Crystal; System; Functional; Remark; Change in specific resistance relative to the clean grain boundary [fΩ m²]; Resistance–area product (RA) [fΩ m²]; Electron reflection coefficient R (mean) [%]; Specific Landauer conductance (per unit area) [×10¹⁵ S/m²]
B at the Σ3 CSL twist boundary on the (110) plane of bcc W; interstitial solute, 2.35×10¹⁴ atoms/cm²; r2SCAN + Landauer transport; "this method missed its lab check on pure metals' clean boundaries; the functionals differ widely on the added resistance; may not be converged"; -0.13; 1.38; 52.6; 0.3810
Mg at the Σ3(111)[1-10] symmetric tilt CTB of fcc Rh; sitting substitutionally on Rh positions, solute excess counted as 5.33 solute atoms per nm²; LAK + Landauer transport; "the same calculation in r2SCAN missed its lab check on pure metals' clean boundaries; may not be converged"; 0.359; 0.427; 48.8; 1.143
Ni impurity in a Σ7 [-111](321) symmetric tilt boundary of BCC Mo; sitting substitutionally on Mo positions, solute excess counted as 2.69 solute atoms per nm²; LAK + Landauer transport; "the same calculation in r2SCAN missed its lab check on pure metals' clean boundaries; may not be converged"; 0.183; 0.985; 53.0; 0.5382
Ru occupying Al sites at a symmetric tilt boundary in CsCl-type NiAl (Σ = 5, boundary plane (210), tilt axis [001]); boundary loaded with 2.73 solute atoms per nm²; LAK + Landauer transport; "the same calculation in r2SCAN missed its lab check on pure metals' clean boundaries; may not be converged"; 0.181; 1.03; 51.1; 0.4949
H at the Σ11 (113)[1-10] STGB in fcc Ir; interstitial solute, 1.17×10¹⁴ atoms/cm²; PBEsol + spin-orbit coupling + Landauer transport; "the same calculation in r2SCAN missed its lab check on pure metals' clean boundaries; may not be converged"; 0.006; 0.334; 39.3; 1.176
Ru substituting for Cu at the Σ5 (310)[001] symmetric tilt grain boundary in θ-CuAl2; boundary loaded with 1.1 solute atoms per nm²; r2SCAN + Landauer transport; "this method missed its lab check on pure metals' clean boundaries; may include another fault beside the boundary; the solute hardly binds there; the solute's site lies off the boundary plane; may not be converged"; 0.093; 0.596; 35.5; 0.5966